Calculated properties

Compound & Symmetry & Functional & Spherically averaged electron mobility μ$_n$ (300 K) [cm2/V·s] & Basal-plane component of the electron mobility tensor at 300 K [cm2/V·s] & Electron mobility μ$_e$ in the c direction at 300 K [cm2/V·s] \\
\hline
BaCaS2 & R-3m & PBEsol on HSE06 bands + spin-orbit coupling & 49.22 & 49.43 & 48.81 \\